Simulation summary

Calculations on La2TiZnTa2O2 (space group P-4m2, No. 115) with HSE yield an E_form of -0.6 eV atom⁻¹.
Calculations on SrMg2Cd2 (space group I4/mmm, No. 139) with PET-OMat-S (machine-learned potential) yield an E_form of -0.2 eV atom⁻¹.
Calculations on SrLuF5 (space group Immm, No. 71) with GGA-PBEsol yield an E_form of -3.9 eV atom⁻¹.
With rev-vdW-DF2, we obtain for SnMoTe4 (space group Cm, No. 8) an E_form of 0.0 eV atom⁻¹.
Calculations on PbGeO3 (space group Pmmn) with HSE (remark: doubtful: it includes the strain energy of another functional's geometry) yield an E_form of -1.2 eV atom⁻¹.
With SevenNet-0 (machine-learned potential), we obtain for Au5Mn2Sb (space group I4/mmm, No. 139) an E_form of 0.0 eV atom⁻¹.
Calculations on Mn2V3GaS8 (space group R-3m) with r²SCAN (remark: not the ground state) yield an E_form of -1.1 eV atom⁻¹.
With RPA@r2SCAN, we obtain for Ti3Cr2 (space group R-3m, No. 166) an E_form of 0.0 eV atom⁻¹.
With rVV10, we obtain for C3H5AuFN (space group P21/m) an E_form of -0.2 eV atom⁻¹.
Calculations on Ag2CoSiTe4 (space group I-42m, No. 121) with r2SCAN-L (remark: doubtful: it includes the strain energy of another functional's geometry) yield an E_form of 0.0 eV atom⁻¹.
Calculations on SrLaBiZrO6 (space group R3, No. 146) with vdW-DF-cx (remark: doubtful: it includes the strain energy of another functional's geometry) yield an E_form of -3.0 eV atom⁻¹.
With r²SCAN, we obtain for RbPrO2 (space group R-3m) an E_form of -2.9 eV atom⁻¹.